Calculated properties

DD-PBE0 on HSE06 geometries predicts that Ni on Al's site in alpha-Al2O3 (R-3c) (charge -2, spin 1/2, about C1 symmetry) has a total spin-up minus spin-down population of the Al atoms of 0.00 electrons, a total spin-up minus spin-down population of the Ni atoms of 0.95 electrons and a total spin-up minus spin-down population of the O atoms of 0.05 electrons. PBEsol on HSE06 geometries predicts that the Hf_Al–V_Al pair in wurtzite AlN (charge state 0, S = 1, approximately Cs symmetry) has a total spin-up minus spin-down population of the Al atoms of 0.04 electrons, a total spin-up minus spin-down population of the Hf atoms of 0.01 electrons and a total spin-up minus spin-down population of the N atoms of 1.95 electrons.